GaAs(110) with 1 ML OH atop surface Ga and 1 ML H atop surface As (one per site), band of the torsion of OH bonded to Ga (one mode per cell) at the reacting site after the step O-H* + SiMe3(NMe2) → O-SiMe3* + HNMe2, 1.4 nm² cell; r²SCAN+rVV10 (remark: not checked against measurements; the product may have lower forms); IR intensity per cell with the field normal to the surface 12 km/mol
clean W(110), band of the bend of CH bonded to two C and Ru (the 2nd highest in wavenumber of 6 such; one mode per cell) at the reacting site after the step RuCp2 → Ru(C5H5)* + C5H5*, 1.1 nm² cell; r²SCAN+rVV10 (remark: not checked against measurements; the product may have lower forms); IR intensity per cell with the field normal to the surface 0.0 km/mol
Ru(0001) covered by a quarter monolayer of hcp-hollow O in a (2×2) structure, band of the antisymmetric N-C stretch of CH3 bonded to N (mixed with the rock of CH3 bonded to N; the lower in wavenumber of 2 such; one mode per cell) at the reacting site after the step Hf(NMe2)4 → Hf(NMe2)3* + NMe2*, 1.0 nm² cell; DFT (PBEsol) (remark: not checked against measurements; the product may have lower forms); IR intensity per cell with the field normal to the surface 0.1 km/mol
β-Si3N4(0001) with surface densities of 6.0 nm⁻² for NH2 and 6.0 nm⁻² for NH, band of the symmetric Si-O stretch of O bonded to C and Si (mixed with the motion of the slab's own bonds; the lower in wavenumber of 2 such; one mode per cell) at the reacting site after the step N-H* + Si(nPr)(OMe)3 → N-Si(nPr)(OMe)2* + MeOH, 1.5 nm² cell; DFT (PBEsol) (remark: not checked against measurements; the product may have lower forms; less sure, as it couples to atoms that were held); IR intensity per cell with the field normal to the surface 10 km/mol
alpha-cristobalite SiO2 (101) surface carrying 4.9 × 10¹⁴ single silanols/cm², band of the rock of CH3 bonded to Al (5 modes per cell) at the reacting site after the step O-SiMe3* + Al2Me6 → O-Al2Me5* + SiMe4 (earlier: SiMe3(NMe2) binds at O-H and loses NMe2 as HNMe2), 1.6 nm² cell; rev-vdW-DF2 (remark: not checked against measurements; the product may have lower forms; less sure, as it couples to atoms that were held); IR intensity per cell with the field normal to the surface 7.9 km/mol
clean Si(001)-2×1, band of the antisymmetric deformation of CH3 bonded to Si (2 modes per cell) at the reacting site after the step SiH3CH3(g) → SiH2CH3* + H* (at neighbouring atoms of two dimers in one row (bare Ge and bare Ge)), 2.4 nm² cell; r²SCAN+rVV10 (remark: not checked against measurements; the product may have lower forms); IR intensity per cell with the field normal to the surface 0.1 km/mol
amorphous InGaZnO4 with a surface OH density of 6.9 nm⁻², band of the bend of OH bonded to two Zn (mixed with the bend of OH bonded to Ga; the higher in wavenumber of 2 such; one mode per cell) at the reacting site after the step O-H* + O-ZnEt* → (O)2Zn* + C2H6 (earlier: ZnEt2 binds at O-H and loses Et as C2H6), 1.2 nm² cell; r²SCAN+rVV10 (remark: not checked against measurements; one small patch, and a learned potential made the glass; the product may have lower forms); IR intensity per cell with the field normal to the surface 3.4 km/mol
hydroxylated alpha-Al2O3 (0001) carrying 15.3 × 10¹⁴ bridging OH/cm², band of the bend of OH bonded to two Al (the 2nd highest in wavenumber of 3 such; one mode per cell) at the reacting site before the step O-H* + HfBr4 → O-HfBr3* + HBr, 1.4 nm² cell; rev-vdW-DF2 (remark: not checked against measurements; less sure, as it couples to atoms that were held); IR intensity per cell with the field normal to the surface 0.0 km/mol
uncovered TiN(100), band of the rock of CH3 bonded to Si (the highest in wavenumber of 3 such; 3 modes per cell) at the reacting site after the step SiMe3Cl → SiMe3* + Cl*, 1.2 nm² cell; rev-vdW-DF2 (remark: not checked against measurements; the product may have lower forms); IR intensity per cell with the field normal to the surface 60 km/mol
clean Rh(111), band of the Mo-O stretch of O bonded to Mo (one mode per cell) at the reacting site after the step MoO2Cl* → MoO2* + Cl* (earlier: MoO2Cl2 dissociates at its bond to Cl), 1.0 nm² cell; DFT (PBEsol) (remark: not checked against measurements; the product may have lower forms); IR intensity per cell with the field normal to the surface 76 km/mol
clean Mo(110), band of the bend of CH bonded to two C and two Mo (mixed with the bend of CH bonded to two C and Mo; C-C stretch of CH bonded to two C and Mo; the 4th highest in wavenumber of 7 such; 2 modes per cell) at the reacting site before the step C5H5* → C5H4* + H* (earlier: Cp is adsorbed alone), 1.1 nm² cell; DFT (PBEsol) (remark: not checked against measurements); IR intensity per cell with the field normal to the surface 1.2 km/mol
bare bixbyite In2O3(111), band of the In-O stretch of O bonded to Hf and three In (mixed with the In-O stretch of O bonded to Hf and two In; symmetric Hf-Cl stretch of Cl bonded to Hf; one mode per cell) at the reacting site after the step HfCl4 → HfCl3* + Cl*, 1.8 nm² cell; r²SCAN+rVV10 (remark: not checked against measurements; the product may have lower forms; less sure, as it couples to atoms that were held); IR intensity per cell with the field normal to the surface 14 km/mol
AlN(10-10) with 1 ML OH atop surface Al and 1 ML H atop surface N (one per site), band of the Al-O stretch of OH bonded to Al (mixed with the bend of OH bonded to Al; 3 modes per cell) at the reacting site before the step O-H* + Hf(NMe2)4 → O-Hf(NMe2)3* + HNMe2, 0.9 nm² cell; DFT (PBEsol) (remark: not checked against measurements; rough, from few k-points); total in-plane IR intensity per cell (both components added) 180 km/mol
hydroxylated monoclinic HfO2(-111), with 2.3 terminal OH and 2.3 bridging OH per nm², band of the umbrella of CH3 bonded to C (2 modes per cell) at the reacting site after the step O-H* + GaEt3 → O-GaEt2* + C2H6, 1.3 nm² cell; DFT (PBEsol) (remark: not checked against measurements; the product may have lower forms; rough, from few k-points); total in-plane IR intensity per cell (both components added) 3.0 km/mol
2×1 reconstruction of clean Si0.25Ge0.75(001), band of the rock of SiH2 bonded to C and Si (mixed with the motion of the slab's own bonds; one mode per cell) at the reacting site after the step SiH3CH3(g) → SiH2CH3* + H* (at the two atoms of one dimer (bare Si and bare Si)), 2.5 nm² cell; r²SCAN+rVV10 (remark: not checked against measurements; the product may have lower forms); IR intensity per cell with the field normal to the surface 0.6 km/mol
fluorinated rutile GeO2(110), with 5.6 terminal F and 5.6 bridging F per nm², band of the symmetric Ge-F stretch of F bonded to two Ge (6 modes per cell), 1.1 nm² cell; r²SCAN+rVV10 (remark: not checked against measurements); IR intensity per cell with the field normal to the surface 74 km/mol